At the r²SCAN ΔSCF on HSE06 geometries level, a Ga atom (bonded to 1 O at 1.85 Å and 2 N at 1.89 Å; 2.3 Å from the defect's centre; 0.8 Å into the Al0.25Ga0.75N from the interface at the Ga face (0001) of Al0.25Ga0.75N) at an N vacancy with added F (charge +2; 1.4 Å into the Al0.25Ga0.75N from the interface at the Ga face (0001) of Al0.25Ga0.75N) in a stack of Al0.25Ga0.75N(0001) with an overlayer of Al2O3 (remark: atoms' shifts narrowly missed their lab check; one small model of the interface; the glass has partly ordered) shows a Ga 2p core-level shift (CLS) referenced to the same atom in the defect-free cell of 1.67 eV. According to HSE06 ΔSCF on r²SCAN geometries, a Ga atom (with a share of the trapped electrons; neighbours O at 1.91, 1.91, 2.04 and 2.28 Å; nearest metal Ga at 2.46 Å; 4.2 Å from the defect) at interstitial H (charge -1; as a hydroxyl; nearest metals Zn at 2.4 Å, Ga at 2.4 Å, Ga at 2.4 Å, Zn at 2.5 Å and Ga at 2.6 Å) in gallium zinc oxide (amorphous, 2 Ga per 1 Zn) (remark: not checked against measurements; a learned potential made the glass; metals trap two of the electrons; includes a lasting rearrangement of the glass; without the cell's charged background, about 0.2 eV higher per unit of positive charge) has a core-electron binding energy shift ΔCEBE of Ga 2p from the Ga mean in the defect-free film of -0.61 eV. According to r²SCAN ΔSCF, a Ga atom (neighbours O at 1.81, 1.83, 1.90 and 1.93 Å; nearest metal Ga at 2.74 Å; 2.48 Å from the defect) at interstitial H (charge +1; as a hydroxyl; nearest metals Ga at 2.5 Å, Ga at 2.5 Å, Ga at 2.8 Å, Zn at 3.1 Å and Zn at 3.3 Å) in gallium zinc oxide (amorphous, 5 Ga per 1 Zn) (remark: not checked against measurements; a learned potential made the glass; without the cell's charged background, about 0.2 eV higher per unit of positive charge) has a core-electron binding energy shift ΔCEBE of Ga 2p from the Ga mean in the defect-free film of 0.64 eV. At the HSE06 ΔSCF on r²SCAN geometries level, a Ga atom (with a share of the trapped electrons; neighbours O at 1.87, 1.90 and 1.99 Å; nearest metal Ga at 2.46 Å; 4.18 Å from the defect) at interstitial H (charge -1; as a hydroxyl; nearest metals Zn at 2.4 Å, Zn at 2.5 Å, Ga at 2.6 Å, Ga at 2.8 Å and Zn at 3.0 Å) in gallium zinc oxide (amorphous, 1 Ga per 1 Zn) (remark: not checked against measurements; a learned potential made the glass; metals trap two of the electrons; includes a lasting rearrangement of the glass; without the cell's charged background, about 0.2 eV higher per unit of positive charge) shows a core-electron binding energy shift ΔCEBE of Ga 2p from the Ga mean in the defect-free film of -0.63 eV. At the HSE06 ΔSCF on r²SCAN geometries level, a Ga atom (with a share of the trapped electrons; neighbours O at 1.90, 1.92 and 1.98 Å; nearest metal Ga at 2.54 Å; 2.54 Å from the defect) at interstitial H (charge -1; as a hydroxyl; nearest metals Ga at 2.4 Å, Ga at 2.5 Å, Ga at 2.5 Å, Ga at 2.7 Å and Ga at 2.8 Å) in indium gallium oxide (amorphous, 1 In per 5 Ga) (remark: not checked against measurements; a learned potential made the glass; metals trap two of the electrons, and in HSE06 such forms are almost never as stable as charge +1; without the cell's charged background, about 0.2 eV higher per unit of positive charge) shows a core-electron binding energy shift ΔCEBE of Ga 2p from the Ga mean in the defect-free film of -0.41 eV. At the LAK ΔSCF on r²SCAN geometries level, the metal atom (of those within 4 Å) whose 1s level changes most at interstitial H (charge +1) in amorphous InGaZnO4 of low density (5.24 g/cm³) (remark: not checked against measurements; a learned potential made the glass; without the cell's charged background, about 0.2 eV higher per unit of positive charge; some sites aren't minima in HSE06; some sites include a lasting rearrangement of the glass) shows a site-averaged Ga 2p CLS (13 Ga sites, site BE minus mean Ga BE in the defect-free film) of 0.28 eV, a Ga 2p CLS (min. of 13 Ga sites, site BE minus average Ga BE in the defect-free film) of -0.04 eV and a maximum ΔEB(Ga 2p) over 13 Ga-occupied sites, referenced to the mean for Ga in the defect-free film of 0.67 eV. According to LAK ΔSCF on r²SCAN geometries, a Ga atom (neighbours O at 1.82, 1.82, 1.86 and 1.90 Å; nearest metal Ga at 3.17 Å) in amorphous In-Ga oxide (In:Ga = 3:1) (defect-free, quenched sample 7) (remark: not checked against measurements; a learned potential made the glass) has a core-electron binding energy shift ΔCEBE of Ga 2p from the Ga mean in the defect-free film of -0.39 eV. At the LAK ΔSCF on r²SCAN geometries level, a Ga atom (with a share of the trapped electrons; neighbours O at 1.84, 1.84 and 1.89 Å; nearest metal In at 2.74 Å; 1.67 Å from the defect) at an O vacancy with one H 3.6 Å away (charge -1; as H on metal; the missing O was bonded to 3 In; the metals nearest to the vacant site are Ga at 1.7 Å, In at 1.7 Å, In at 2.3 Å, In at 3.1 Å and In at 3.1 Å) in a-InGaZnO (In:Ga:Zn = 3:1:1) (remark: not checked against measurements; a learned potential made the glass; it may ionize in a larger cell; metals trap two of the electrons, and in HSE06 such forms are almost never as stable as charge +1; without the cell's charged background, about 0.2 eV higher per unit of positive charge) shows a core-electron binding energy shift ΔCEBE of Ga 2p from the Ga mean in the defect-free film of -0.77 eV. According to LAK ΔSCF on r²SCAN geometries, a Ga atom (with a share of the trapped electrons; neighbours O at 1.84, 1.92 and 1.95 Å; nearest metal In at 2.67 Å; 3.8 Å from the defect) at interstitial H (charge -1; as a hydroxyl; nearest metals In at 2.5 Å, In at 2.5 Å, Zn at 2.9 Å, In at 2.9 Å and Zn at 3.0 Å) in a-InGaZnO (In:Ga:Zn = 2:1:3) (remark: not checked against measurements; a learned potential made the glass; metals trap two of the electrons, and in HSE06 such forms are almost never as stable as charge +1; includes a lasting rearrangement of the glass; without the cell's charged background, about 0.2 eV higher per unit of positive charge) has a core-electron binding energy shift ΔCEBE of Ga 2p from the Ga mean in the defect-free film of -0.46 eV. At the r²SCAN ΔSCF level, Ga on As's site next to S on As's site in zinc-blende GaAs (space group F-43m) (charge -1, atom: Ga with 4 Ga at 2.35 to 2.37 Å, part of the defect) (remark: such values missed their lab check, which had only other elements; one k-point can split like atoms by about 0.3 eV) shows a binding-energy shift of the Ga 2p photoemission peak from its position in the defect-free material of -1.97 eV, a Ga 2p BE shift due to initial-state effects, relative to the perfect lattice of -1.58 eV and a core-hole screening component of the gallium 2p XPS chemical shift vs. the defect-free crystal of -0.39 eV. According to LAK ΔSCF on r²SCAN geometries, a metal with a share of the trapped electrons at an O vacancy (charge 0) in a-InGaZnO (In:Ga:Zn = 3:1:2) (remark: not checked against measurements; a learned potential made the glass; some sites include a lasting rearrangement of the glass) has a site-averaged Ga 2p CLS (6 Ga sites, site BE minus mean Ga BE in the defect-free film) of -0.36 eV, a Ga 2p CLS (min. of 6 Ga sites, site BE minus average Ga BE in the defect-free film) of -0.58 eV, a maximum ΔEB(Ga 2p) over 6 Ga-occupied sites, referenced to the mean for Ga in the defect-free film of -0.14 eV and a dispersion (1 s.d.) of gallium 2p core-level shifts among the 6 such sites occupied by gallium of 0.20 eV. According to HSE06 ΔSCF on r²SCAN geometries, a Ga atom (neighbours O at 1.86, 1.88 and 1.94 Å; H at 1.55 Å; nearest metal In at 3.01 Å; 1.55 Å from the defect) at an O vacancy holding one H (charge -1; as H on metal; the missing O was bonded to 1 In and 2 Ga; nearest metals Ga at 1.6 Å, In at 1.7 Å, Ga at 2.1 Å, In at 3.5 Å and In at 3.6 Å) in a-InGaZnO (In:Ga:Zn = 4:1:1) (remark: not checked against measurements; a learned potential made the glass; it may ionize in a larger cell; metals trap two of the electrons, and in HSE06 such forms are almost never as stable as charge +1; without the cell's charged background, about 0.2 eV higher per unit of positive charge) has a core-electron binding energy shift ΔCEBE of Ga 2p from the Ga mean in the defect-free film of -0.10 eV. At the HSE06 ΔSCF on r²SCAN geometries level, the nearest metal to an H on metal at an O vacancy holding two H (charge +2) in Ga2O3 (amorphous) (remark: not checked against measurements; a learned potential made the glass; without the cell's charged background, about 0.2 eV higher per unit of positive charge) shows a site-averaged Ga 2p CLS (8 Ga sites, site BE minus mean Ga BE in the defect-free film) of 0.33 eV, a Ga 2p CLS (min. of 8 Ga sites, site BE minus average Ga BE in the defect-free film) of -0.37 eV, a maximum ΔEB(Ga 2p) over 8 Ga-occupied sites, referenced to the mean for Ga in the defect-free film of 0.67 eV, a mean Ga 2p binding-energy shift of the 4 sites coordinated by 3 O and 1 H, referenced to the mean for Ga in the defect-free film of 0.15 eV and a mean Ga 2p binding-energy shift of the 4 sites coordinated by 4 O and 1 H, referenced to the mean for Ga in the defect-free film of 0.52 eV. At the HSE06 ΔSCF on r²SCAN geometries level, a Ga atom (with a share of the trapped electrons; neighbours O at 1.99, 2.05, 2.06 and 2.18 Å; nearest metal Ga at 2.64 Å; 1.58 Å from the defect) at an O vacancy with one H 2.1 Å away (charge -1; as H on metal; the missing O was bonded to 2 Ga and 1 Zn; the metals nearest to the vacant site are Ga at 1.6 Å, Zn at 1.9 Å, Ga at 1.9 Å, Ga at 2.7 Å and Zn at 3.4 Å) in a-InGaZnO (In:Ga:Zn = 2:1:1) (remark: not checked against measurements; a learned potential made the glass; it may ionize in a larger cell; metals trap two of the electrons, and in HSE06 such forms are almost never as stable as charge +1; without the cell's charged background, about 0.2 eV higher per unit of positive charge) shows a core-electron binding energy shift ΔCEBE of Ga 2p from the Ga mean in the defect-free film of -0.27 eV. At the LAK ΔSCF on r²SCAN geometries level, a Ga atom (neighbours O at 1.86, 1.89, 2.01 and 2.17 Å; H at 1.62 Å; nearest metal In at 3.28 Å; 1.62 Å from the defect) at an O vacancy holding one H (charge -1; as H on metal; the missing O was bonded to 2 In and 2 Ga; nearest metals Ga at 1.8 Å, In at 2.4 Å, Ga at 2.5 Å, In at 3.1 Å and In at 3.3 Å) in amorphous In-Ga-Zn oxide (In:Ga:Zn = 2:3:1) (remark: not checked against measurements; a learned potential made the glass; it may ionize in a larger cell; metals trap two of the electrons, and in HSE06 such forms are almost never as stable as charge +1; without the cell's charged background, about 0.2 eV higher per unit of positive charge) shows a core-electron binding energy shift ΔCEBE of Ga 2p from the Ga mean in the defect-free film of 0.17 eV. At the HSE06 ΔSCF level, a Ga atom (bonded to 4 O at 1.78 to 1.92 Å; 2.6 Å from the defect's centre; 0.9 Å into the amorphous In3GaZn2O8 from the interface) at an O vacancy with added H (charge +3; 0.9 Å into the amorphous In3GaZn2O8 from the interface) in a stack of non-crystalline Al2O3 layer over a non-crystalline In3GaZn2O8 underlayer (remark: atoms' shifts narrowly missed their lab check; one small model of the interface; includes a wider rearrangement of the stack; atoms move off their sites; the passivant doesn't stay bonded at the defect) shows a Ga 2p XPS peak shift toward higher binding energy from the average position inside the amorphous In3GaZn2O8 before the defect is introduced of 0.49 eV. According to r²SCAN ΔSCF on HSE06 geometries, a Ga atom (bonded to 3 N at 1.92 to 1.93 Å; 2.0 Å from the defect's centre; 5.9 Å into the GaN from the interface at the Ga face (0001) of GaN) at an N vacancy (charge +1; 6.0 Å into the GaN from the interface at the N face (000-1) of GaN) in a stack of Si3N4 on the polar faces of GaN (remark: atoms' shifts narrowly missed their lab check; one small model of the interface) has a Ga 2p core-level shift (CLS) referenced to the same atom in the defect-free cell of 0.59 eV. At the HSE06 ΔSCF on r²SCAN geometries level, a Ga atom (neighbours O at 1.80, 1.83 and 1.93 Å; H at 1.62 Å; nearest metal Ga at 3.08 Å; 1.62 Å from the defect) at an O vacancy holding one H (charge +1; as H on metal; the missing O was bonded to 1 In, 2 Ga and 1 Zn; nearest metals Ga at 1.8 Å, Zn at 2.1 Å, Ga at 2.3 Å, In at 2.4 Å and Ga at 3.5 Å) in amorphous In-Ga-Zn oxide (In:Ga:Zn = 1:4:1) (remark: not checked against measurements; a learned potential made the glass; without the cell's charged background, about 0.2 eV higher per unit of positive charge) shows a core-electron binding energy shift ΔCEBE of Ga 2p from the Ga mean in the defect-free film of 0.24 eV. According to HSE06 ΔSCF, a Ga atom (bonded to 3 O at 1.81 to 1.91 Å and 1 Ga at 2.44 Å; 2.2 Å from the defect's centre; 6.6 Å into the amorphous InGa3Zn2O8 from the other interface) at an O vacancy with added 2 H (charge +2; 5.9 Å into the amorphous InGa3Zn2O8 from the interface) in a stack of non-crystalline HfO2 layer over a non-crystalline InGa3Zn2O8 underlayer (remark: atoms' shifts narrowly missed their lab check; one small model of the interface; includes a wider rearrangement of the stack; atoms move off their sites; the passivant doesn't stay bonded at the defect) has a Ga 2p core-level shift (CLS) referenced to the same atom in the defect-free cell of -0.27 eV. At the r²SCAN ΔSCF on HSE06 geometries level, a Ga atom (bonded to 5 O at 1.88 to 2.05 Å; 3.1 Å from the defect's centre; 3.5 Å into the amorphous In3GaZn2O8 from the interface) at an O vacancy with added 2 H (charge +4; 2.1 Å into the amorphous In3GaZn2O8 from the interface) in a stack of non-crystalline HfO2 layer over a non-crystalline In3GaZn2O8 underlayer (remark: atoms' shifts narrowly missed their lab check; one small model of the interface; includes a wider rearrangement of the stack; the passivant doesn't stay bonded at the defect) shows a Ga 2p XPS peak shift toward higher binding energy from the average position inside the amorphous In3GaZn2O8 before the defect is introduced of 0.89 eV. At the HSE06 ΔSCF level, a Ga atom (bonded to 1 H at 1.84 Å and 4 N at 1.97 to 2.04 Å; bonded to the added H; 4.2 Å into the Al0.25Ga0.75N from the interface at the Ga face (0001) of GaN) at interstitial H (charge -1; 4.8 Å into the Al0.25Ga0.75N from the interface at the Ga face (0001) of GaN) in a stack of pseudomorphic Al0.25Ga0.75N on GaN(0001) (remark: atoms' shifts narrowly missed their lab check; one small model of the interface; the alloy is an ordered stand-in) shows a Ga 2p core-level shift (CLS) referenced to the same atom in the defect-free cell of -0.70 eV. At the PBEsol ΔSCF on r²SCAN geometries level, Ta on Ga's site in CuAu-I ordered InGaAs2 (space group P-4m2) (In and Ga in alternate (001) planes (the real alloy is mostly random), charge +2, atom: Ga with 4 As at 2.46 to 2.56 Å, 4.2 Å from the defect) (remark: such values missed their lab check, which had only other elements; one k-point can split like atoms by about 0.3 eV; less sure, as charge may have moved towards the hole) shows a binding-energy shift of the Ga 2p photoemission peak from its position in the defect-free material of 0.41 eV. According to r²SCAN ΔSCF, a Ga atom (with a share of the trapped electrons; neighbours O at 1.88, 1.94, 1.96 and 2.11 Å; nearest metal Ga at 2.56 Å; 1.87 Å from the defect) at an O vacancy holding one H (charge -1; as H on metal; the missing O was bonded to 3 Ga; nearest metals Ga at 1.5 Å, Ga at 1.9 Å, Ga at 2.0 Å, Zn at 2.5 Å and Zn at 3.4 Å) in gallium zinc oxide (amorphous, 1 Ga per 2 Zn) (remark: not checked against measurements; a learned potential made the glass; it may ionize in a larger cell; metals trap two of the electrons, and in HSE06 such forms are almost never as stable as charge +1; without the cell's charged background, about 0.2 eV higher per unit of positive charge) has a core-electron binding energy shift ΔCEBE of Ga 2p from the Ga mean in the defect-free film of -0.88 eV. At the LAK ΔSCF on r²SCAN geometries level, a Ga atom (neighbours O at 1.82, 1.83 and 1.87 Å; H at 1.65 Å; nearest metal Ga at 3.07 Å; 1.65 Å from the defect) at interstitial H (charge -1; as H on metal; nearest metals Ga at 1.7 Å, In at 2.1 Å, Zn at 3.5 Å, Ga at 3.6 Å and Ga at 3.8 Å) in a-InGaZnO (In:Ga:Zn = 1:2:1) (remark: not checked against measurements; a learned potential made the glass; usually not the lowest form at this charge; includes a lasting rearrangement of the glass; without the cell's charged background, about 0.2 eV higher per unit of positive charge) shows a core-electron binding energy shift ΔCEBE of Ga 2p from the Ga mean in the defect-free film of -0.32 eV.